First-principles data

## Ni2YSi2 (I4/mmm)
RPBE results
remark: not checked against measurements
areal ballistic conductance for transport normal to the (001) plane: 0.804 ×10¹⁵ S/m²
areal ballistic conductance for transport normal to the (100) plane: 0.652 ×10¹⁵ S/m²
areal ballistic conductance for transport normal to the (110) plane: 0.625 ×10¹⁵ S/m²
areal ballistic conductance for transport normal to the (101) plane: 0.699 ×10¹⁵ S/m²
areal ballistic conductance for transport normal to the (111) plane: 0.654 ×10¹⁵ S/m²
direction-averaged specific Sharvin conductance: 0.718 ×10¹⁵ S/m²

## PtCaGe (Pnma), r2SCAN structure, axes b < a < c
DFT-r2SCAN results
areal ballistic conductance for transport normal to the (001) plane: 0.399 ×10¹⁵ S/m²
areal ballistic conductance for transport normal to the (100) plane: 0.323 ×10¹⁵ S/m²
areal ballistic conductance for transport normal to the (010) plane: 0.490 ×10¹⁵ S/m²
areal ballistic conductance for transport normal to the (110) plane: 0.456 ×10¹⁵ S/m²
areal ballistic conductance for transport normal to the (101) plane: 0.403 ×10¹⁵ S/m²
areal ballistic conductance for transport normal to the (011) plane: 0.483 ×10¹⁵ S/m²

## Zn2SrGe2 (I4/mmm), r2SCAN structure
LAK results
areal ballistic conductance for transport normal to the (001) plane: 0.189 ×10¹⁵ S/m²
areal ballistic conductance for transport normal to the (100) plane: 0.248 ×10¹⁵ S/m²
areal ballistic conductance for transport normal to the (110) plane: 0.242 ×10¹⁵ S/m²
areal ballistic conductance for transport normal to the (101) plane: 0.244 ×10¹⁵ S/m²
areal ballistic conductance for transport normal to the (111) plane: 0.240 ×10¹⁵ S/m²

## NiLaSb (P6_3/mmc), r2SCAN structure
r2SCAN with spin–orbit coupling results
areal ballistic conductance for transport normal to the (0001) plane: 0.108 ×10¹⁵ S/m²
areal ballistic conductance for transport normal to the (10-10) plane: 0.217 ×10¹⁵ S/m²
areal ballistic conductance for transport normal to the (11-20) plane: 0.214 ×10¹⁵ S/m²
areal ballistic conductance for transport normal to the (10-11) plane: 0.207 ×10¹⁵ S/m²

## Heusler Cu2TiIn (Fm-3m), r2SCAN structure
LAK results
areal ballistic conductance for transport normal to the (001) plane: 0.561 ×10¹⁵ S/m²
areal ballistic conductance for transport normal to the (110) plane: 0.596 ×10¹⁵ S/m²
areal ballistic conductance for transport normal to the (111) plane: 0.638 ×10¹⁵ S/m²

## PbCa3 (Pm-3m), r2SCAN structure
r2SCAN with spin–orbit coupling results
remark: its Fermi surface is small, so slight doping could change this greatly; it has a gap, or nearly one, in some functional, so may be no metal; the lattice has imaginary phonons at 295 K in one or more functionals
areal ballistic conductance for transport normal to the (001) plane: 0.0420 ×10¹⁵ S/m²
areal ballistic conductance for transport normal to the (110) plane: 0.0424 ×10¹⁵ S/m²
areal ballistic conductance for transport normal to the (111) plane: 0.0436 ×10¹⁵ S/m²

## TiPdGe (P-62m), r2SCAN structure
LAK results
areal ballistic conductance for transport normal to the (0001) plane: 0.154 ×10¹⁵ S/m²
areal ballistic conductance for transport normal to the (10-10) plane: 0.119 ×10¹⁵ S/m²
areal ballistic conductance for transport normal to the (11-20) plane: 0.122 ×10¹⁵ S/m²
areal ballistic conductance for transport normal to the (10-11) plane: 0.149 ×10¹⁵ S/m²

## RhMg2 (I4/mmm), r2SCAN structure
LAK results
areal ballistic conductance for transport normal to the (001) plane: 0.649 ×10¹⁵ S/m²
areal ballistic conductance for transport normal to the (100) plane: 0.554 ×10¹⁵ S/m²
areal ballistic conductance for transport normal to the (110) plane: 0.486 ×10¹⁵ S/m²
areal ballistic conductance for transport normal to the (101) plane: 0.547 ×10¹⁵ S/m²
areal ballistic conductance for transport normal to the (111) plane: 0.506 ×10¹⁵ S/m²

## Ir4Ca3Ge4 (I-43m), r2SCAN structure
DFT-HSE06 results
areal ballistic conductance for transport normal to the (001) plane: 0.263 ×10¹⁵ S/m²
areal ballistic conductance for transport normal to the (110) plane: 0.268 ×10¹⁵ S/m²
areal ballistic conductance for transport normal to the (111) plane: 0.269 ×10¹⁵ S/m²

## NiAs2 (Pbca), r2SCAN structure, axes a < b < c
DFT-PBEsol results
areal ballistic conductance for transport normal to the (001) plane: 0.185 ×10¹⁵ S/m²
areal ballistic conductance for transport normal to the (100) plane: 0.148 ×10¹⁵ S/m²
areal ballistic conductance for transport normal to the (010) plane: 0.152 ×10¹⁵ S/m²
areal ballistic conductance for transport normal to the (110) plane: 0.151 ×10¹⁵ S/m²
areal ballistic conductance for transport normal to the (101) plane: 0.160 ×10¹⁵ S/m²
areal ballistic conductance for transport normal to the (011) plane: 0.167 ×10¹⁵ S/m²

## CaPt5 (P6/mmm)
DFT-HSE06 results
remark: not checked against measurements
areal ballistic conductance for transport normal to the (0001) plane: 0.743 ×10¹⁵ S/m²
areal ballistic conductance for transport normal to the (10-10) plane: 0.524 ×10¹⁵ S/m²
areal ballistic conductance for transport normal to the (11-20) plane: 0.536 ×10¹⁵ S/m²
areal ballistic conductance for transport normal to the (10-11) plane: 0.724 ×10¹⁵ S/m²
direction-averaged specific Sharvin conductance: 0.657 ×10¹⁵ S/m²

## InPtSc (P-62m), r2SCAN structure
LAK results
areal ballistic conductance for transport normal to the (0001) plane: 0.619 ×10¹⁵ S/m²
areal ballistic conductance for transport normal to the (10-10) plane: 0.379 ×10¹⁵ S/m²
areal ballistic conductance for transport normal to the (11-20) plane: 0.375 ×10¹⁵ S/m²
areal ballistic conductance for transport normal to the (10-11) plane: 0.615 ×10¹⁵ S/m²

## B20 PtAl (P213), r2SCAN structure
DFT-HSE06 results
areal ballistic conductance for transport normal to the (001) plane: 0.195 ×10¹⁵ S/m²
areal ballistic conductance for transport normal to the (110) plane: 0.189 ×10¹⁵ S/m²
areal ballistic conductance for transport normal to the (111) plane: 0.194 ×10¹⁵ S/m²

## Mo3S4 (R-3), r2SCAN structure
DFT-HSE06 results
areal ballistic conductance for transport normal to the (0001) plane: 0.160 ×10¹⁵ S/m²
areal ballistic conductance for transport normal to the (10-10) plane: 0.150 ×10¹⁵ S/m²
areal ballistic conductance for transport normal to the (11-20) plane: 0.151 ×10¹⁵ S/m²
areal ballistic conductance for transport normal to the (10-11) plane: 0.155 ×10¹⁵ S/m²

## Hg2Sr (P6/mmm), r2SCAN structure
DFT-PBEsol results
remark: the lattice has imaginary phonons at 295 K in one or more functionals
areal ballistic conductance for transport normal to the (0001) plane: 0.406 ×10¹⁵ S/m²
areal ballistic conductance for transport normal to the (10-10) plane: 0.489 ×10¹⁵ S/m²
areal ballistic conductance for transport normal to the (11-20) plane: 0.475 ×10¹⁵ S/m²
areal ballistic conductance for transport normal to the (10-11) plane: 0.509 ×10¹⁵ S/m²

## B20 CoSi (P213)
LAK results
remark: not checked against measurements
areal ballistic conductance for transport normal to the (001) plane: 0.0574 ×10¹⁵ S/m²
areal ballistic conductance for transport normal to the (110) plane: 0.0577 ×10¹⁵ S/m²
areal ballistic conductance for transport normal to the (111) plane: 0.0589 ×10¹⁵ S/m²
direction-averaged specific Sharvin conductance: 0.0578 ×10¹⁵ S/m²

## Ag2Na (Fd-3m), r2SCAN structure
DFT-HSE06 results
areal ballistic conductance for transport normal to the (001) plane: 0.551 ×10¹⁵ S/m²
areal ballistic conductance for transport normal to the (110) plane: 0.542 ×10¹⁵ S/m²
areal ballistic conductance for transport normal to the (111) plane: 0.527 ×10¹⁵ S/m²

## Mo3S3Br (R-3), r2SCAN structure
LAK results
areal ballistic conductance for transport normal to the (0001) plane: 0.186 ×10¹⁵ S/m²
areal ballistic conductance for transport normal to the (10-10) plane: 0.202 ×10¹⁵ S/m²
areal ballistic conductance for transport normal to the (11-20) plane: 0.205 ×10¹⁵ S/m²
areal ballistic conductance for transport normal to the (10-11) plane: 0.200 ×10¹⁵ S/m²

## YIr2Si2 (I4/mmm), r2SCAN structure
LAK results
areal ballistic conductance for transport normal to the (001) plane: 0.533 ×10¹⁵ S/m²
areal ballistic conductance for transport normal to the (100) plane: 0.382 ×10¹⁵ S/m²
areal ballistic conductance for transport normal to the (110) plane: 0.364 ×10¹⁵ S/m²
areal ballistic conductance for transport normal to the (101) plane: 0.410 ×10¹⁵ S/m²
areal ballistic conductance for transport normal to the (111) plane: 0.390 ×10¹⁵ S/m²

## Ru2CaAs2 (I4/mmm), r2SCAN structure
DFT-r2SCAN results
areal ballistic conductance for transport normal to the (001) plane: 0.437 ×10¹⁵ S/m²
areal ballistic conductance for transport normal to the (100) plane: 0.323 ×10¹⁵ S/m²
areal ballistic conductance for transport normal to the (110) plane: 0.312 ×10¹⁵ S/m²
areal ballistic conductance for transport normal to the (101) plane: 0.339 ×10¹⁵ S/m²
areal ballistic conductance for transport normal to the (111) plane: 0.323 ×10¹⁵ S/m²

## Ni6MgGe6 (P6/mmm), r2SCAN structure
DFT-PBEsol results
areal ballistic conductance for transport normal to the (0001) plane: 0.827 ×10¹⁵ S/m²
areal ballistic conductance for transport normal to the (10-10) plane: 0.453 ×10¹⁵ S/m²
areal ballistic conductance for transport normal to the (11-20) plane: 0.453 ×10¹⁵ S/m²
areal ballistic conductance for transport normal to the (10-11) plane: 0.564 ×10¹⁵ S/m²

## beta-MoGe2, r2SCAN structure
DFT-HSE06 results
areal ballistic conductance for transport normal to the (001) plane: 0.0770 ×10¹⁵ S/m²
areal ballistic conductance for transport normal to the (100) plane: 0.0819 ×10¹⁵ S/m²
areal ballistic conductance for transport normal to the (110) plane: 0.0843 ×10¹⁵ S/m²
areal ballistic conductance for transport normal to the (101) plane: 0.0902 ×10¹⁵ S/m²
areal ballistic conductance for transport normal to the (111) plane: 0.0883 ×10¹⁵ S/m²

## C15 LaOs2 (Fd-3m), r2SCAN structure
LAK results
areal ballistic conductance for transport normal to the (001) plane: 0.697 ×10¹⁵ S/m²
areal ballistic conductance for transport normal to the (110) plane: 0.706 ×10¹⁵ S/m²
areal ballistic conductance for transport normal to the (111) plane: 0.715 ×10¹⁵ S/m²

## Hf2Ga3 (Fdd2), r2SCAN structure, axes c < a < b
DFT-PBEsol results
areal ballistic conductance for transport normal to the (111) plane: 0.453 ×10¹⁵ S/m²

## CdAuCa (Pnma), r2SCAN structure, axes b < a < c
DFT-PBEsol results
areal ballistic conductance for transport normal to the (111) plane: 0.481 ×10¹⁵ S/m²

## MoPt2 (Immm), r2SCAN structure, axes a < b < c
r2SCAN with spin–orbit coupling results
remark: the lattice has imaginary phonons at 295 K in one or more functionals
areal ballistic conductance for transport normal to the (111) plane: 1.01 ×10¹⁵ S/m²

## gamma2′-CdAu
DFT-r2SCAN results
remark: not checked against measurements
areal ballistic conductance for transport normal to the (111) plane: 0.794 ×10¹⁵ S/m²
direction-averaged specific Sharvin conductance: 0.806 ×10¹⁵ S/m²

## half-Heusler ZnNiSb, r2SCAN structure
DFT-r2SCAN results
areal ballistic conductance for transport normal to the (001) plane: 0.753 ×10¹⁵ S/m²
areal ballistic conductance for transport normal to the (110) plane: 0.741 ×10¹⁵ S/m²
areal ballistic conductance for transport normal to the (111) plane: 0.783 ×10¹⁵ S/m²

## Ru3Y2Ge5 (Ibam), r2SCAN structure, axes c < a < b
DFT-HSE06 results
remark: this method found a gap on its coarse mesh, which may be false
areal ballistic conductance for transport normal to the (111) plane: 0.110 ×10¹⁵ S/m²

## MgCd (Pmma), r2SCAN structure, axes b < a < c
LAK results
areal ballistic conductance for transport normal to the (111) plane: 0.581 ×10¹⁵ S/m²

## InRhLi2 (F-43m), r2SCAN structure
LAK results
areal ballistic conductance for transport normal to the (001) plane: 0.737 ×10¹⁵ S/m²
areal ballistic conductance for transport normal to the (110) plane: 0.694 ×10¹⁵ S/m²
areal ballistic conductance for transport normal to the (111) plane: 0.698 ×10¹⁵ S/m²

## Ni2Ta3Si (Fd-3m), r2SCAN structure
DFT-PBEsol results
areal ballistic conductance for transport normal to the (001) plane: 0.275 ×10¹⁵ S/m²
areal ballistic conductance for transport normal to the (110) plane: 0.286 ×10¹⁵ S/m²
areal ballistic conductance for transport normal to the (111) plane: 0.291 ×10¹⁵ S/m²